Calculated properties

monoclinic-phase (001) HfO2 on top of a-SiO2, Hf atom (bonded to 5 O at 1.96 to 2.17 Å; 1.9 Å from the defect's centre; 1.7 Å into the monoclinic HfO2 from the interface) at an O vacancy (charge +1; spin moment 1 μB; 0.8 Å into the monoclinic HfO2 from the interface) in a stack by HSE06 ΔSCF (remark: atoms' shifts narrowly missed their lab check; one small model of the interface; the mean of any spin-split line; the frozen core made Hf's shifts 21% too large in test molecules) -> core-level Hf 4f binding-energy shift (relative to the mean line inside the monoclinic HfO2 without the defect) 0.20 eV